| Compound | Symmetry | Method | Total magnetic moment per atom [μB per atom] |
|---|---|---|---|
| Rb4TiSiAs4 | I222 | r²SCAN+rVV10 | 0.00 |
| CaTa2F12 | R-3, #148 | r²SCAN+rVV10 | 0.00 |